DFT results

PtPd5Cu6 in Cmmm / PET-OMat-S (machine-learned potential) / B0: 155 GPa
rhombohedral AgInPd₂Sc₄ in R-3m, #166 / HSE06 / density of states within about 0.4 eV of the Fermi energy: 0.514 states/eV per atom
Ti2TaMoSi4 in Pmm2 / PBEsol / density of states within about 0.4 eV of the Fermi energy: 0.529 states/eV per atom
tetragonal BCoMg(100) surface in P4/nmm, #129, 10.5-Å-thick slab / r2SCAN / vacuum work function: 4.16 eV
Nb2VC2 in C2/m, (001) surface, 22.1 Å film / HSE06 (remark: doubtful: it includes the strain energy of another functional's geometry) / γ_surf: 2.79 J/m2
L12 PdCu3 in Pm-3m, V substituting for Pd, 1 in 8 / r2SCAN / density of states within about 0.4 eV of the Fermi energy: 0.400 states/eV per atom / spin polarization P close to the Fermi level: 11.47 % / net spin magnetization integrated over the cell: 3.366 Bohr magnetons / max. atomic spin moment ms: 2.205 Bohr magnetons
Al₃GaN₃Sb, neutral Al-site vacancy (site 3 of 3) in a sheet, 32 atoms/cell / r2SCAN (remark: doubtful) / vacuum work function: 4.72 eV
monoclinic ordered Sc₀.₁₂₅Ga₀.₆₂₅Al₀.₂₅N in Cm, #8, neutral N-site vacancy (site 4 of 8), 32 atoms/cell / HSE06 (remark: doubtful: a missing or small moment may come from starting with too little spin, or none) / calculated max. energy gap near EF: 2.184 eV / calculated energy of the lowest unoccupied state relative to the highest occupied state: 0.000 eV
monoclinic BeBr₃Tl(001) surface in C2/m, #12, 21.7-Å-thick slab / HISS+SOC / electron affinity: 3.02 eV
Y4InSnC2 in P-6m2 / LDA / density of states within about 0.4 eV of the Fermi energy: 0.585 states/eV per atom
monoclinic Co₃Ge₄IrTi₄ in Pm, #6 / HSE06 / calculated Eg: 0.00 eV
NiCu5 in P-3m1 / PBEsol+DMFT / highest long-lived on-site d-electron moment in the paramagnetic (PM) phase: 0.185 Bohr magnetons / maximum short-time (τ = 0) d-shell moment: 0.996 Bohr magnetons / quasiparticle mass enhancement: 1.466